Ca3OTe2 (space group P-3m1, no. 164) by GGA-PBEsol → CBM effective mass 0.38 m_0
RbHg2ScTe4 (space group I222) by GGA-PBEsol → CBM effective mass 0.48 m_0
AuPF6 (space group C2/c, no. 15) by mTASK → CBM effective mass 1.34 m_0
GaAlBAs3 (space group Cm, no. 8) by GGA-PBEsol (remark: doubtful) → CBM effective mass 0.33 m_0
Hf2N2Se (space group P63/mmc, no. 194), +1.6% biaxial strain in the (0001) plane, other dimensions held by r²SCAN → CBM effective mass 0.44 m_0
manganous pyrophosphate (space group P21/c, no. 14) by r²SCAN → CBM effective mass 0.44 m_0
MgZn3STe3 (space group Amm2) by HSE06 → CBM effective mass 0.16 m_0
RhC6N6H3 (space group P-31m) by GLLB-SC (remark: doubtful) → CBM effective mass 1.92 m_0
In4GaAlP6 (space group Cm, no. 8) by r²SCAN → CBM effective mass 0.12 m_0
RbKSe5 (space group Cm, no. 8) by vdW-DF-C09 → CBM effective mass 0.27 m_0
C6H8Cl2N2Pd (space group P2/c, no. 13) by rVV10 → CBM effective mass 1.64 m_0
Ca2SnSiP4 (space group I-4, no. 82), on the lattice of Cd2SnSiP4 by WC (remark: doubtful) → CBM effective mass 0.79 m_0
ThRhAs (space group F-43m, no. 216), on the lattice of ThRhSb by r2SCAN+SOC (remark: doubtful: the gap is so narrow that the bands may be inverted) → CBM effective mass 0.06 m_0
TaNbI6Br2 (space group C2, no. 5) by HSE06+D3 → CBM effective mass 1.64 m_0
PbMg2Zn2SeTe4 (space group Cm), on the lattice of HgMg2Zn2SeTe4 by r²SCAN → CBM effective mass 0.32 m_0
Tl5Br4I (space group C2/m, no. 12), +3% biaxial strain in the (001) plane by r²SCAN → CBM effective mass 0.35 m_0
WSSe (space group P-6m2, no. 187), +0.5% biaxial strain in the (0001) plane by r2SCAN+D3(BJ) → CBM effective mass 0.41 m_0
cubic double perovskite barium yttrium niobate, +0.5% uniaxial strain along [111] by GLLB-SC (remark: doubtful) → CBM effective mass 0.83 m_0
C32H34N2O2Se2 (space group P-1, no. 2) by r2SCAN+rVV10 → CBM effective mass 2.65 m_0
AsF4 (space group P1, no. 1) by r2SCAN+D3(BJ) → CBM effective mass 1.46 m_0
Ba2PbBr3I3 (space group P-62c, no. 190) by r²SCAN → CBM effective mass 0.47 m_0
InGaO3 (space group Cmc21, no. 36), +2% biaxial strain in the (010) plane, other dimensions held by r2SCAN+D3(BJ) → CBM effective mass 0.23 m_0
hydrogen chloride (space group Pnma, no. 62), at 6 GPa by SCAN → CBM effective mass 0.57 m_0
C20H20S2 (space group P-1), at 2 GPa by HISS (remark: doubtful) → CBM effective mass 2.12 m_0